DFT results

Within r²SCAN, the (100) surface plane of cubic SrPo (Fm3̄m) is found to have an E_vac − E_VBM of 4.56 eV. Within r2SCAN+rVV10, the (112̄0) surface plane of rhombohedral ZnAl₄As₄Se (R3m) is found to have an E_vac − E_VBM of 5.62 eV. Within r²SCAN, the (101) surface of CuV2O6 (P-1) is found to have an E_vac − E_VBM of 7.41 eV. The (011) surface plane of orthorhombic La₃BiO₇ (Cmcm) was studied in r²SCAN, where its E_vac − E_VBM equals 5.72 eV. Within r2SCAN+rVV10, the (100) surface plane of orthorhombic Cu₂SiS₃ (Cmc2₁) is found to have an E_vac − E_VBM of 5.29 eV. Within r²SCAN, the (111) surface of In3AlO6 (Ia-3) is found to have an E_vac − E_VBM of 6.21 eV. Within r2SCAN+rVV10, the (110) surface plane of orthorhombic S₈O (Pca2₁) is found to have an E_vac − E_VBM of 6.28 eV. The (021) surface plane of monoclinic La₄SnO₈ (C2/m) was studied in r2SCAN+U+rVV10, where its E_vac − E_VBM equals 5.40 eV. The (112̄0) surface plane of rhombohedral Zn₂Sc₂O₅ (R3m) was studied in r²SCAN, where its E_vac − E_VBM equals 5.37 eV. Within r²SCAN, the (100) surface of Sc2GeTe4 (C2/m) is found to have an E_vac − E_VBM of 4.95 eV. Within r²SCAN, the (001) surface plane of orthorhombic CaTiO₃ (Pnma) is found to have an E_vac − E_VBM of 6.41 eV. Within r²SCAN, the (100) surface of Sr4Sb2Te (I-42d) is found to have an E_vac − E_VBM of 3.87 eV. Within r2SCAN+D4, the (001) surface plane of monoclinic Ge₂Te₃ (C2/m) is found to have an E_vac − E_VBM of 5.44 eV. The (110) surface of Sr2MgTeO6 (C2/m) was studied in r2SCAN+rVV10, where its E_vac − E_VBM equals 4.57 eV. Within r2SCAN+rVV10, the (100) surface plane of monoclinic TlNiS (P2₁/c) (spin polarisation off) is found to have an E_vac − E_VBM of 3.74 eV. Within r²SCAN, the (314̄2) surface plane of rhombohedral Sr₆P₃N (R3̄) is found to have an E_vac − E_VBM of 3.02 eV. The (100) surface plane of melilite-type Y₂Be₂SiO₇ was studied in r²SCAN, where its E_vac − E_VBM equals 5.99 eV. Within r²SCAN, the (010) surface plane of orthorhombic Ba₄Sn₃O₁₀ (Cmce) is found to have an E_vac − E_VBM of 4.47 eV. The (010) surface of CsLuZnSe3 (Cmcm) was studied in r2SCAN+rVV10, where its E_vac − E_VBM equals 2.78 eV. Within r2SCAN+rVV10, the (101̄4) surface plane of rhombohedral KInO₂ (R3̄m) is found to have an E_vac − E_VBM of 4.56 eV. Within r2SCAN+rVV10, the (001) surface plane of orthorhombic LaPS (Pnma) is found to have an E_vac − E_VBM of 5.17 eV. Within r2SCAN+U+rVV10, the (201̄) surface plane of monoclinic Cs₄Cu₃F₁₀ (C2/m) is found to have an E_vac − E_VBM of 5.14 eV. Within r2SCAN+rVV10, the (010) surface plane of dimorphite (As₄S₃) is found to have an E_vac − E_VBM of 6.03 eV. The (101̄0) surface plane of hexagonal ScAlCO (P6₃mc) was studied in r²SCAN, where its E_vac − E_VBM equals 4.14 eV.